At the phonons at Γ and the response to a field (r2SCAN+rVV10) level, HfTeSe4 [P2/m] shows a static permittivity, as AMSET was given it of 50.6 and a polar phonon's effective energy of 23 meV.
At the phonons at Γ and the response to a field (r2SCAN) level, Cu2BeGeS4 [I-42m] shows a static permittivity, as AMSET was given it of 10.0 and a polar phonon's effective energy of 49 meV.
At the phonons at Γ and the response to a field (r2SCAN+rVV10) level, Tl2GeSe3 [P-1] shows a static permittivity, as AMSET was given it of 22.9 and a polar phonon's effective energy of 11 meV.
At the phonons at Γ and the response to a field (r2SCAN+rVV10) level, RbAs [P212121] shows a static permittivity, as AMSET was given it of 9.8 and a polar phonon's effective energy of 12 meV.